Computed values

At the PBEsol level, the band of the N-Si stretch of SiH bonded to two N and O (mixed with the symmetric N-C stretch of CH3 bonded to N; one mode per cell) at the reacting site after the step Hf-O-H* + SiH(NMe2)3 → Hf-O-SiH(NMe2)2* + HNMe2 (earlier: HfCl4 binds at O-H and loses Cl as HCl, then H2O replaces the grafted group's Cl with OH, releasing HCl (three times)) on α-cristobalite SiO2(101) with 4.9 single silanols per nm² (1.6 nm² cell) (remark: not checked against measurements; the product may have lower forms; rough, from few k-points) shows a per-cell infrared absorption intensity summed over x and y in the surface plane of 89 km/mol.